Crystal	Symmetry	Case	Functional	Remark	Result
4H-SiC	-	vacancy-P pair (V(Si)–P(Si)), hk configuration on the Si sublattice, M = 3 μB (q = 0) and 2 μB (q = -1), metastable geometry in the 0 charge state	HISS	such values missed their lab check	Eem^vert (e⁻ capture, initial q = 0) 1.25 eV; optical ionization energy (vertical) for electron detrapping from charge -1 2.00 eV; classical (Franck-Condon) emission energy for radiative hole capture at charge -1 1.68 eV; vertical valence-band-to-defect transition energy, initial charge 0 2.44 eV
α-quartz SiO2	P3221	Al on Si's site next to As on Si's site, net spin 1 μB at charge -1 and 0 μB at charge -2	DD-r2SCAN	one charge is never the lowest (negative U); the pair isn't bound at some charges; such barriers missed their lab check, and real ones can be far lower	classical barrier for electron capture at charge state -1 (configuration-coordinate diagram) 0.18 eV; Marcus barrier height for electron trapping at the defect with charge -1 0.25 eV
SiH2Cl/Si-terminated Mo3Si(110) with an Br precoverage of 7.4 nm⁻²	-	surface cell area 1.35 nm²	r2SCAN+rVV10//rev-vdW-DF2	the same calculation in rev-vdW-DF2 missed its lab check on clean surfaces	formation energy w.r.t. SiH4(g) + HCl(g) + H2(g) -0.52 eV; change in E_ads with respect to the pristine surface (positive = less strongly bound) 1.50 eV
Al/Al(111), single adatom at a B-type step with alternating Al and Mn edge atoms	-	-	GGA-PBEsol	the added element's arrangement is assumed	E(step foot) − E(terrace) -0.979 eV
HfAu3	Pmmn	(011) top surface, current along [100], single crystal with fully diffuse surfaces, with the a axis shorter than b	r2SCAN + a Boltzmann size-effect model	not checked against measurements; its bulk resistivity comes from a calculation that missed its lab check	ρ_film (5 nm, 295 K) 41.1 μΩ·cm; ρ_film (10 nm, 295 K) 30.8 μΩ·cm; ρ_film (20 nm, 295 K) 25.9 μΩ·cm
hexagonal La2O3	P-3m1	Sr on La's site next to a vacancy of O, charge -1, on the O site with 6 La at 2.73 Å, atom: O with 3 La at 2.33 to 2.40 Å and 1 Sr at 2.45 Å, 2.4 Å from the defect	PBEsol ΔSCF on r2SCAN geometries	such values missed their lab check	O 1s core-level shift relative to the same site in the perfect crystal -0.31 eV; O 1s XPS chemical shift vs. the mean of all oxygen sites in the defect-free crystal -0.19 eV
a-In-Zn-O (cation ratio In:Zn = 2:1)	-	In atom (with a share of the trapped electrons; neighbours O at 2.14, 2.23 and 2.45 Å; H at 1.97 Å; nearest metal In at 3.24 Å; 1.52 Å from the defect) at an O vacancy with one H 3.1 Å away (charge -1; as H on metal; the missing O was bonded to 3 In; the metals nearest to the vacant site are In at 1.5 Å, In at 2.1 Å, In at 2.4 Å, Zn at 2.4 Å and In at 3.6 Å)	LAK ΔSCF on r2SCAN geometries	not checked against measurements; a learned potential made the glass; it may ionize in a larger cell; metals trap two of the electrons, and in HSE06 such forms are almost never as stable as charge +1; includes a lasting rearrangement of the glass; without the cell's charged background, about 0.2 eV higher per unit of positive charge	In 3d core-level shift (CLS) from the mean In binding energy in the pristine film -0.30 eV
GaN	-	vacancy-Cd pair (V(N)–Cd(Ga)), charge +1, spin 1/2, about Cs symmetry, nucleus: Cd with 3 N at 2.17 to 2.18 Å, part of the defect and with the most spin	HSE06 hybrid DFT	this charge is never the stable one; the isotropic part lacks core polarization	isotropic hyperfine parameter a(¹¹¹Cd) -401 MHz; axial part (A∥ − a_iso)/2 of the cadmium-111 hyperfine interaction -55.7 MHz
(0001) face of wurtzite-structure ZnO after hydroxylation, carrying 5.6 OH bridges per nm²	-	surface O atom (bonded to H and Zn, and to Si of the adsorbate; donating an H bond to O; 0.5 Å above the adsorbate-free surface's top heavy atom) beside reacted SiH2I2 (split into SiH2 (on O) and 2 × I (on Zn)), adsorbate coverage of 0.92 per nm²	r2SCAN+rVV10	the slab has an unscreened polarization field; other products may be lower	length of the O–H bond 1.01 Å; length of the O–Zn bond 2.08 Å; surface–adsorbate O–Si bond length 1.67 Å; H···O hydrogen-bond length (as donor) 1.64 Å
amorphous In-Ga-Zn oxide (In:Ga:Zn = 3:2:1)	-	In atom (with a share of the trapped electrons; neighbours O at 2.18, 2.21, 2.23 and 2.32 Å; nearest metal In at 3.19 Å; 1.69 Å from the defect) at an O vacancy (charge 0; the missing O was bonded to 3 In; nearest metals In at 1.7 Å, In at 2.0 Å, In at 2.3 Å, Ga at 3.0 Å and Ga at 3.5 Å)	LAK ΔSCF on r2SCAN geometries	not checked against measurements; a learned potential made the glass	In 3d core-level shift (CLS) from the mean In binding energy in the pristine film -0.37 eV
Ru	P63/mmc	substitutional-interstitial Mn-C pair (Mn on the Ru site), separated by 4.50 Å, 1 host atom adjacent to both, 6 Ru around C, 96-site supercell	r2SCAN meta-GGA	-	change in total relaxation volume on association of the two defects -0.2 Å3; largest shift in position of any host atom 0.12 Å; q_Bader(Mn) 0.68 e; nearest Mn–Ru separation 2.58 Å; displacement of Mn from the ideal lattice site 0.05 Å; q_Bader(C) -0.84 e
Ga vacancy (V_Ga) near the heterojunction of pseudomorphic Al0.25Ga0.75N with GaN(0001)	-	d = 6.2 Å from interface 1 into GaN, (0001) Ga-face of GaN abutting Al0.25Ga0.75N, NN: 4 N	HSE06 hybrid DFT	one site in one model; this method missed its lab check	Et − Ev (-1/-2), Al0.25Ga0.75N 2.09 eV; trap level (-1/-2) below EC of Al0.25Ga0.75N 1.63 eV; Et − Ev (-2/-3), GaN 2.23 eV; trap level (-2/-3) below EC of GaN 0.98 eV; Et − Ev (-2/-3), Al0.25Ga0.75N 2.50 eV; trap level (-2/-3) below EC of Al0.25Ga0.75N 1.22 eV
Zn2SnO4 (P4122) doped with Ce on 3.12% of the Zn sites (7.7×10²⁰ cm⁻³)	-	neutral dopants periodically arranged on sites with 4-fold oxygen coordination, undoped lattice constants from r2SCAN, SOC omitted	TASK on r2SCAN geometries	not checked against measurements; the relaxation didn't fully converge	mean energy of the lowest minority-spin Ce f level in the conduction band (above the valence band edge) 5.36 eV; bottom of the lowest minority-spin Ce f level in the conduction band (above the valence band edge) 5.16 eV; top of the lowest minority-spin Ce f level in the conduction band (above the valence band edge) 5.65 eV; filling of the lowest minority-spin Ce f level in the conduction band 0.0 %; share on Ce of the lowest minority-spin Ce f level in the conduction band 81 %
complex of one nitrogen vacancy and 2 hydrogen atoms near the interface of Al2O3 on GaN(0001)	-	Al2O3/GaN interface 2, nitrogen-polar (000-1) orientation of the GaN, 0.9 Å into the GaN	HSE06 hybrid DFT	one site in one model; this method missed its lab check	69Ga isotropic hyperfine interaction at the main spin-bearing atom, charge state 0 1843.5 MHz
monoclinic P21/c Hf0.25Zr0.75O2 with 12.5% cation-site Sc doping and 3.12% of O sites vacant for charge compensation	-	stress-free, Zr21Hf7Sc4O62 SQS supercell, one configuration	HSE06 hybrid DFT	not checked against measurements	short lattice constant of the pseudocubic cell 5.158 Å; intermediate pseudo-cubic cell parameter 5.174 Å; long-axis lattice parameter of the pseudocubic cell 5.309 Å
gas-phase silylation Ru(acac)2(CO)2 + SiH2Cl2 → Ru(SiHCl2)(acac)(CO)2 + Hacac	-	Hacac: acetylacetone (enol), acac: acetylacetonate	ωB97M-V//ωB97X-D3(BJ)	not checked against measurements	ΔHr(T = 298 K) -5.9 kJ/mol; Gibbs free energy of reaction at 100 °C and 1 bar -14.9 kJ/mol; Gibbs free energy of reaction at 200 °C and 1 bar -17.5 kJ/mol; Gibbs free energy of reaction at 300 °C and 1 bar -20.0 kJ/mol; Gibbs free energy of reaction at 400 °C and 1 bar -22.6 kJ/mol
the reaction TaCp2N* → TaCp2* + N* on N-terminated ε-TaN(10-11)	-	-	harmonic transition-state theory on optB88-vdW//rev-vdW-DF2	the same calculation in rev-vdW-DF2 missed its lab check on barriers; the saddle has no imaginary mode on a rigid slab; the barrier may be far too high, as the path may not begin at the reactant's lowest pose	log10 of the reverse rate constant in s⁻¹ at 300 °C, per site at unit coverages 0.8
neodymium-doped ZrO2 in the polar Pca2_1 phase, Nd on 6.25% of cation sites with compensating V_O on 1.56% of O sites	-	(001) film, -2% biaxial strain, Zr30Nd2O63 SQS cell, homogeneous polarization switching via the tetragonal phase	r2SCAN meta-GGA	not checked against measurements	switching barrier Eb 42.3 meV per formula unit; E_reversed − E_initial (dopants fixed in place) 33.2 meV per formula unit; half of the polarisation reversal 2P_s along the c-axis 50.4 μC/cm²
Ni (111) surface, no adsorbates	-	etch step CCl4(g) → CCl3 (on 3 Ni) + Cl (on 3 Ni), where the CCl3 is held only through its Cl, with no bond from its C to the surface (CCl4 breaking its C-Cl bond), 0.83 nm² surface cell	r2SCAN+rVV10	-	zero-point correction to the adsorption energy before reaction -0.02 eV
XeF2 on 1 ML Cl-capped Si(111) (one Cl atop each top Si)	-	coverage 0.87 per nm², reacted: split into Xe (unbound) and 2 × F (on Si), 2 Xe-F bonds opened	ωB97M-V//r2SCAN+rVV10	not checked against measurements; other products may be lower	reactive adsorption energy from the gas (negative if exothermic) -5.30 eV
Ti3SiC2	P63/mmc	substitutional Bi impurity at the C site (Bi(C))	r2SCAN meta-GGA	not checked against measurements	solution energy of Bi relative to bulk Bi and diamond 8.59 eV
Si2N2O	Cmc21	O-B pair (O(N)–B(Si)), charge +1, spin 1/2, about C1 symmetry, nucleus: Si with 1 O at 1.61 Å and 3 N at 1.70 to 1.84 Å, 1.84 Å from the atom with the most spin	HSE06 hybrid DFT	the isotropic part lacks core polarization	²⁹Si HFC Axx (principal value of smallest magnitude) 23.3 MHz; ²⁹Si A-tensor principal component of second-largest magnitude 23.7 MHz; largest-magnitude principal value of the ²⁹Si hyperfine tensor 24.5 MHz
excess chlorine atom in a-TiN	-	in one cell, at the highest saddle of the easiest endless path, with nearby atoms Ti 2.34, Ti 2.39, Ti 2.44, N 2.55, N 2.60, Ti 2.62, N 2.68, Ti 2.97 Å away, without zero-point energy	r2SCAN meta-GGA	not checked against measurements; one hop may have a higher saddle; an unconverged hop may be higher; for H in metallic glasses such barriers are mostly above the measured ones; a learned potential made the glass	permeation activation energy (per atom, referenced to gas-phase Cl2) 1.92 eV
Cl on O's site in a stack of amorphous ZrO2 between TiN(001) electrodes with 5.2 more O per nm²	-	2.1 Å from the electrode's outer plane at interface 1, at a site bonded to 1 Ti + 2 Zr, 8.6×10¹³ per cm²	r2SCAN meta-GGA	one site in one model; includes a wider rearrangement of the stack; another form of the defect shifts it differently; only its sign was checked against measurements	electron barrier shift (positive for an increase in effective work function) -0.34 eV